Computed values

3C-SiC (F-43m) with Te on 3.7% of the C sites (1.8×10²¹ cm⁻³), periodic array of neutral dopants, at the undoped r2SCAN lattice, no spin-orbit coupling | HSE06 on r2SCAN geometries (remark: not checked against measurements) | theoretical energy gap of the pure host crystal 2.224 eV
heavily doped InGaZnO₄ (R3m) in which 3.1×10²¹ aluminum atoms per cm³ replace 25% of the gallium atoms, crystalline, Ga and Zn in distinct layers, ordered neutral dopants, lattice constants fixed at pristine r2SCAN values, SOC neglected | TASK on r2SCAN geometries (remark: not checked against measurements) | theoretical energy gap of the pure host crystal 2.669 eV | theoretical doped-supercell band gap (filled to empty bands, sampled k-points) 2.831 eV
Sb-doped 3C-SiC (F-43m) with 3.7% of the Si sites substituted (1.8×10²¹ cm⁻³), periodic dopants in the neutral charge state, lattice vectors of the r2SCAN-relaxed undoped host, spin-orbit effects omitted | LAK on r2SCAN geometries (remark: not checked against measurements) | theoretical energy gap of the pure host crystal 2.132 eV
silicon-doped germanium (Fd-3m) with a substitutional dopant concentration of 2.0×10²⁰ cm⁻³ (0.463 at.%), neutral dopants in a periodic supercell, undoped r2SCAN lattice parameters, without SOC, CBM taken at L | TASK on r2SCAN geometries (remark: not checked against measurements; the band edge that is followed isn't the host's outermost in this method) | theoretical energy gap of the pure host crystal 0.785 eV
tungsten-doped In₂O₃ (Ia-3) with [W_In] = 1.9×10²¹ cm⁻³ (6.25% of that sublattice), r2SCAN cell dimensions of the dopant-free crystal, periodic neutral dopants on 6-coordinate sites with O ligands, local point group 2, spin-orbit effects excluded | HSE06 on r2SCAN geometries (remark: not checked against measurements) | theoretical energy gap of the pure host crystal 2.587 eV
phosphorus-doped germanium (Fd-3m) with a substitutional dopant concentration of 8.1×10²⁰ cm⁻³ (1.85 at.%), neutral dopants in a periodic supercell, undoped r2SCAN lattice parameters, without SOC, CBM taken at L | HSE06 on r2SCAN geometries (remark: not checked against measurements; the band edge that is followed isn't the host's outermost in this method) | theoretical energy gap of the pure host crystal 0.752 eV
ZnO (hexagonal, P63mc) with 6.25% I occupancy on the O site (2.6×10²¹ cm⁻³), periodic dopants in the neutral charge state, lattice vectors of the r2SCAN-relaxed undoped host, spin-orbit effects omitted | r2SCAN meta-GGA (remark: not checked against measurements) | theoretical energy gap of the pure host crystal 1.232 eV
GaN (hexagonal, P63mc) with 2.78% S occupancy on the N site (1.2×10²¹ cm⁻³), periodic dopants in the neutral charge state, lattice vectors of the r2SCAN-relaxed undoped host, spin-orbit effects omitted | LAK on r2SCAN geometries (remark: not checked against measurements) | theoretical energy gap of the pure host crystal 2.704 eV